Computed values

At the PBEsol ΔSCF on r2SCAN+rVV10 geometries level, an N atom (in C4H10N; bonded to 2 C, and to Hf of the surface) of the adsorbed product of the step SiH2(NEt2)2 → SiH2(NEt2)* + NEt2* on bare monoclinic HfO2(-111) (coverage 0.76 per nm²) (remark: its lab check passed, but had no case like this; the product may have lower forms) shows a N 1s BE (vs. E_vac of the adsorbate-free surface, one-point calibration to experiment) of 402.13 eV. According to HSE06 ΔSCF on r2SCAN+rVV10 geometries, a surface N atom (bonded to H and Al, and to Sn of the adsorbate; accepting an H bond from N; level with the adsorbate-free surface's top heavy atom) beside the adsorbed product of the step N-H* + Sn(NMe2)4 → N-Sn(NMe2)3* + HNMe2 on AlN(10-10) with 1 ML of NH2 on Al and 1 ML of H on N (1 ML = one per top-layer atom of that element) (1.08 nm⁻² coverage) (remark: its lab check passed, but had no case like this; the product may have lower forms) has a N 1s BE (vs. E_vac of the adsorbate-free surface, one-point calibration to experiment) of 400.45 eV and a N 1s core-level shift with respect to the substrate line of -0.48 eV. According to RPBE ΔSCF on r2SCAN+rVV10 geometries, an N atom (in C8H21N2Si; bonded to 2 C and Si) of reacted SiH2(NEt2)2 (split into C8H21N2Si (on W) and H (on W)) on uncovered (110) face of tungsten (0.67 nm⁻² coverage) (remark: its lab check passed, but had no case like this; other products may be lower) has a N 1s core-level binding energy (CLBE, Fermi-level reference, aligned to one measured peak) of 398.39 eV. According to r2SCAN ΔSCF on r2SCAN+rVV10 geometries, a surface N atom (bonded to 3 H and Si; donating an H bond to Br, donating 2 H bonds to N; level with the adsorbate-free surface's top heavy atom) beside reacted HBr (split into Br (with no bond to the surface) and H (on N)) on β-Si3N4(10-10) slab terminated by 4.5 NH2 and 4.5 NH per square nanometer of surface (0.76 nm⁻² coverage) (remark: its lab check passed, but had no case like this; other products may be lower) has a N 1s BE (vs. E_vac of the adsorbate-free surface, one-point calibration to experiment) of 404.26 eV, a N 1s core-level shift with respect to the substrate line of 2.92 eV, an initial-state term of ΔEB(N 1s) relative to the substrate line of 2.04 eV and a N 1s XPS shift due to final-state effects, measured from the substrate's own peak of 0.88 eV. At the HSE06 ΔSCF on r2SCAN+rVV10 geometries level, an N atom (in C4H13N2Si; bonded to 2 C and Si) of the adsorbed product of the step O-H* + SiH(NMe2)3 → O-SiH(NMe2)2* + HNMe2 on hydroxylated m-ZrO2(-111) at a bridging OH coverage of 4.5 nm⁻² (0.75 nm⁻² coverage) (remark: its lab check passed, but had no case like this; the product may have lower forms) shows a N 1s BE (vs. E_vac of the adsorbate-free surface, one-point calibration to experiment) of 403.61 eV. According to r2SCAN ΔSCF on r2SCAN+rVV10 geometries, an N atom (bonded to 2 C and Si) of intact adsorbed SiH3(NMe2) on 1 ML H(fcc)/Ru(0001) (0.99 nm⁻² coverage) (remark: its lab check passed, but had no case like this) has a N 1s core-level binding energy (CLBE, Fermi-level reference, aligned to one measured peak) of 398.52 eV. According to HSE06 ΔSCF on r2SCAN+rVV10 geometries, an N atom (in C6H19AlN3; bonded to 2 C and Al; accepting an H bond from O) of reacted Al(NMe2)3 (turned into C6H19AlN3 (with H from the slab, on O)) on Si(100)(2×1) with 0.5 ML OH and 0.5 ML H paired on each dimer, with OH confined to one side of the row (0.85 nm⁻² coverage) (remark: its lab check passed, but had no case like this; the surface is metastable, as it has a lower form; other products may be lower) has a N 1s BE (vs. E_vac of the adsorbate-free surface, one-point calibration to experiment) of 402.74 eV. At the PBEsol ΔSCF on r2SCAN+rVV10 geometries level, a surface N atom (bonded to 2 H, and to C of the adsorbate; accepting an H bond from N, donating an H bond to N; 0.9 Å above the adsorbate-free surface's top heavy atom) beside reacted CO (turned into CH2NO (with NH2 from the slab, on Ga)) on GaN(10-10), with one NH2 on each top Ga and one H on each top N (coverage 1.01 per nm²) (remark: its lab check passed, but had no case like this; other products may be lower) shows a N 1s BE (vs. E_vac of the adsorbate-free surface, one-point calibration to experiment) of 403.68 eV and a N 1s core-level shift with respect to the substrate line of 2.44 eV. At the PBEsol ΔSCF on r2SCAN+rVV10 geometries level, an N atom (in C8H23HfN4; bonded to 2 C and Hf; N-C 1.45 to 1.46 Å, N-Hf 2.07 Å; one of 2 alike) of reacted Hf(NMe2)4 (split into C8H23HfN4 (on C) and H (on C)) on bare diamond(100), with symmetric dimers (2×1) (coverage 0.99 per nm²) (remark: its lab check passed, but had no case like this; other products may be lower) shows a N 1s BE (vs. E_vac of the adsorbate-free surface, one-point calibration to experiment) of 402.89 eV. According to r2SCAN ΔSCF, an added N atom (bonded to 2 Ti at 1.78 to 1.96 Å and 1 Hf at 2.05 Å; 1.5 Å into the monoclinic HfO2(010) from the electrode's outer plane) at N on O's site (1.5 Å into the monoclinic HfO2(010) from the electrode's outer plane) in a stack of m-phase HfO2(010) film between TiN(001) contacts with 7.5 added oxygen atoms per square nanometer (remark: atoms' shifts narrowly missed their lab check; one small model of the interface; includes a wider rearrangement of the stack) has a N 1s XPS peak position in binding energy (EF = 0, calibrated to one measured peak) of 395.41 eV and a N 1s core-level shift (CLS) referenced to the mean binding energy within the electrode in the absence of the defect of -1.65 eV. According to r2SCAN ΔSCF on r2SCAN+rVV10 geometries, an N atom (bonded to H, and to Ti of the surface) of intact adsorbed NH on clean TiN(100) (0.86 nm⁻² coverage) (remark: its lab check passed, but had no case like this; a bond of the surface opens) has a N 1s core-level binding energy (CLBE, Fermi-level reference, aligned to one measured peak) of 395.89 eV, a N 1s core-level shift with respect to the substrate line of -1.33 eV, an initial-state term of ΔEB(N 1s) relative to the substrate line of -1.75 eV and a N 1s XPS shift due to final-state effects, measured from the substrate's own peak of 0.42 eV. According to r2SCAN ΔSCF on r2SCAN+rVV10 geometries, an N atom (in C10H24N3W; bonded to C and W, and to 2 Mo of the surface) of reacted W(NtBu)2(NMe2)2 (split into C10H24N3W (on Mo) and C2H6N (on Mo)) on bare Mo(110) (coverage 0.65 per nm²) (remark: its lab check passed, but had no case like this; other products may be lower) has a N 1s core-level binding energy (CLBE, Fermi-level reference, aligned to one measured peak) of 397.63 eV. At the HSE06 ΔSCF on r2SCAN+rVV10 geometries level, an N atom (in C5H14NOSn; bonded to 2 C and Sn, and to Zn of the surface) of the adsorbed product of the step O-Sn(iPr)(NMe2)2* + H2O → O-Sn(iPr)(NMe2)(OH)* + HNMe2 (earlier: Sn(iPr)(NMe2)3 binds at O-H and loses NMe2 as HNMe2) on hydroxylated w-ZnO(0001) with a bridging OH coverage of 5.6 nm⁻² (0.92 nm⁻² coverage) (remark: its lab check passed, but had no case like this; the slab has an unscreened polarization field; the slab's own field lowers the top's lines by roughly 0.2 eV against the substrate's; the product may have lower forms) shows a N 1s BE (vs. E_vac of the adsorbate-free surface, one-point calibration to experiment) of 401.45 eV. According to r2SCAN ΔSCF on r2SCAN+rVV10 geometries, a surface N atom (bonded to 2 H, and to O of the adsorbate; donating an H bond to N; 0.7 Å above the adsorbate-free surface's top heavy atom) beside reacted O3 (split into H2NO (with NH2 from the slab, with no bond to the surface) and O2 (on Si)) on α-cristobalite SiO2(101) with 4.9 NH2 per nm² (coverage 0.61 per nm²) (remark: its lab check passed, but had no case like this; one of several forms of this termination; the surface is metastable, as it has a lower form; other products may be lower) has a N 1s BE (vs. E_vac of the adsorbate-free surface, one-point calibration to experiment) of 405.06 eV. At the HSE06 ΔSCF on r2SCAN+rVV10 geometries level, an N atom (in C6H16N2Zr; bonded to 2 C and Zr; one of 2 alike) of the adsorbed product of the step O-H* + O-Zr(NEtMe)3* → (O)2Zr(NEtMe)2* + HNEtMe (earlier: Zr(NEtMe)4 binds at O-H and loses NEtMe as HNEtMe) on amorphous InGaZnO4 with 6.9 OH per nm² (coverage 0.86 per nm²) (remark: its lab check passed, but had no case like this; one small patch, and a learned potential made the glass; the surface is metastable, as it has a lower form; the product may have lower forms) shows a N 1s BE (vs. E_vac of the adsorbate-free surface, one-point calibration to experiment) of 402.28 eV. According to PBEsol ΔSCF on r2SCAN geometries, an added N atom (bonded to 3 Ti at 2.13 to 2.17 Å and 2 Zr at 2.17 to 2.27 Å; 1.4 Å outside the electrode's outer plane that the polarization points towards) at interstitial N (1.4 Å outside the electrode's outer plane that the polarization points towards) in a stack of o-Hf0.5Zr0.5O2 layer with a TiN(111) electrode on each side (remark: atoms' shifts narrowly missed their lab check; one small model of the interface; the stack's own moments are left out) has a N 1s XPS peak position in binding energy (EF = 0, calibrated to one measured peak) of 397.20 eV, a N 1s core-level shift (CLS) referenced to the mean binding energy within the electrode in the absence of the defect of -0.12 eV, an initial-state contribution to the N 1s core-level shift relative to the mean line position inside the electrode without the defect of -0.15 eV and a final-state (FS) part of the nitrogen 1s photoemission shift from the average line inside the electrode before the defect is introduced of 0.03 eV.